Task: estimate the HSEsol result for SnKI2Br [Amm2].
Answer: theoretical lowest direct bandgap 0.933 eV

Task: estimate the LAK result for ScTaO4 (scandium tantalate) [P-4m2] (at 2.5 gigapascals).
Answer: theoretical lowest direct bandgap 3.785 eV